{"compound": "tetragonal YbMn2Ge2", "space_group": "No. 139", "system": "(1 0 0) slab, film 3.9 angstroms in thickness", "method": "DFT-PBEsol", "net moment [μB per atom]": 1.25}
{"compound": "rhombohedral Ga4AlN2As3", "space_group": "No. 160", "system": "(11-20) slab, film 3.7 angstroms in thickness", "method": "DFT-HSE06", "remark": "doubtful: it includes the strain energy of another functional's geometry", "surface energy [J/m²]": 0.08}
{"compound": "rhombohedral BaCu", "space_group": "No. 166", "system": "(11-20) slab, film 4.4 angstroms in thickness", "method": "DFT-HSE06", "remark": "doubtful: it includes the strain energy of another functional's geometry", "surface energy [J/m²]": 0.48}
{"compound": "trigonal Mg3Cd3S2Se4", "space_group": "No. 156", "system": "neutral Cd-on-Mg antisite (CdMg) (next to 3 S and 1 Se), 36-atom supercell, elemental reference states", "method": "DFT (LDA)", "remark": "doubtful: it includes the strain energy of another functional's geometry", "defect formation energy [eV]": 1.41}
{"compound": "tetragonal HfFeGe", "space_group": "No. 139", "system": "(0 0 1) slab, film 19.7 angstroms in thickness", "method": "r2SCAN+rVV10", "computed band gap [eV]": 0.00}
{"compound": "monoclinic In3AsS3", "space_group": "No. 8", "system": "(0 1 0) slab, film 8.1 angstroms in thickness", "method": "r2SCAN+rVV10", "surface energy [J/m²]": 0.52}
{"compound": "tetragonal TlCdF2Cl", "space_group": "No. 99", "system": "Br at the Cl position (BrCl), dopant: Br, 16.7%", "method": "r2SCAN+rVV10", "computed widest gap near the Fermi level [eV]": 2.789, "computed gap between filled and empty levels [eV]": 2.789}
{"compound": "MnPt2Se6", "system": "neutral Se-on-Pt antisite in a sheet, 27-atom cell, from the pure elements", "method": "PET-OMat-S (machine-learned potential)", "defect formation energy [eV]": 1.61}
{"compound": "cubic strontium hexafluorogermanate (SrGeF6)", "space_group": "No. 225", "system": "(1 1 0) slab, film 14.9 angstroms in thickness", "method": "r2SCAN+SOC", "ionization potential [eV]": 8.27}
{"compound": "trigonal Ag4CuIn", "space_group": "No. 156", "method": "vdW-DF2", "density of states within about 0.2 eV of the Fermi level [states/eV per atom]": 0.250}
{"compound": "orthorhombic La3Mn2N5", "space_group": "No. 71", "system": "(1 0 0) slab, film 5.4 angstroms in thickness", "method": "DFT-HSE06", "remark": "not the ground state; doubtful: it includes the strain energy of another functional's geometry", "surface energy [J/m²]": 1.61}
{"compound": "tetragonal CoPt", "space_group": "No. 129", "system": "(1 1 0) slab, film 7.6 angstroms in thickness", "measured": "bulk CoPt (P4/mmm): band gap 0 eV (metallic, no gap)", "method": "DFT-HSE06", "computed band gap [eV]": 0.00}
{"compound": "Rb2LiVS4", "space_group": "Fddd", "system": "(010) surface, 16.3 Å film", "method": "HISS", "ionization potential [eV]": 5.98}
{"compound": "monoclinic Ca2MnSbO6", "space_group": "No. 11", "system": "Cd at the Mn position (CdMn), site fraction 1/4", "method": "DFT-r2SCAN", "remark": "not the ground state", "substitution energy [eV]": 2.81}
{"compound": "Au5In", "space_group": "P2/m", "system": "(110) surface, 11.4 Å film", "method": "DFT (LDA)", "remark": "doubtful: the cells may differ in a second way, such as a distortion that only some of them made, so their differences needn't come from the stated change", "density of states within about 0.2 eV of the Fermi level [states/eV per atom]": 0.280}
{"compound": "rhombohedral GeSi11", "space_group": "No. 146", "system": "neutral Si vacancy (VSi) (site 3 of 7), Si-rich case, periodic cell with 48 atoms", "method": "mBEEF", "remark": "doubtful: it includes the strain energy of another functional's geometry", "defect formation energy [eV]": 4.39}
{"compound": "tetragonal Sc5RhAu4", "space_group": "No. 123", "method": "PET-OMat-S (machine-learned potential)", "elastic constant C44 [GPa]": 49.23, "Poisson's ratio (Hill average)": 0.358, "longitudinal speed of sound in a polycrystal [km/s]": 3.999, "transverse speed of sound in a polycrystal [km/s]": 1.882, "elastic Debye temperature [K]": 235.9}
{"compound": "Ti2Pt2Se5Te3", "space_group": "P3m1", "system": "I substituting for Te (site 2 of 3), 1 in 9", "method": "rVV10", "lattice constant a [Å]": 3.830, "lattice constant c [Å]": 23.33, "mean distance from the doped site to its 3 nearest neighbours [Å]": 2.819, "change in volume per atom [%]": 1.118}
{"compound": "rhombohedral NbSn2S6", "space_group": "No. 148", "system": "nanosheet, 1L", "method": "DFT-PBEsol", "remark": "doubtful: the cells may differ in a second way, such as a distortion that only some of them made, so their differences needn't come from the stated change", "work function [eV]": 6.13}
{"compound": "tetragonal NbIr8", "space_group": "No. 139", "system": "neutral Ir vacancy (VIr) (next to 11 Ir and 1 Nb), periodic cell with 27 atoms", "method": "HSEsol", "density of states within about 0.4 eV of the Fermi level [states/eV per atom]": 0.704}
{"compound": "BeZn3O4", "space_group": "Pmn21", "system": "Ga substituting for Zn (site 2 of 2), 1 in 12", "method": "GAM", "remark": "doubtful: it includes the strain energy of another functional's geometry", "substitution energy [eV]": 0.25}
{"compound": "tetragonal Ba2CuZnO4", "space_group": "P4/mmm, tetragonal", "system": "B-on-Zn substitution, substitution level 1/4", "method": "DFT-PBEsol", "lattice constant a [Å]": 3.901, "lattice constant c [Å]": 9.095, "mean distance from the doped site to its 2 nearest neighbours [Å]": 1.269, "change in volume per atom [%]": 1.559}
{"compound": "orthorhombic PtAg2Hg2Cu3", "space_group": "No. 47", "method": "AM05", "density of states within about 0.4 eV of the Fermi level [states/eV per atom]": 0.307}
{"compound": "rhombohedral Ba2MgAu6Al", "space_group": "No. 166", "system": "Sr at the Ba position (SrBa), site fraction 1/6", "method": "DFT-r2SCAN", "remark": "doubtful: it includes the strain energy of another functional's geometry", "substitution energy [eV]": 0.30}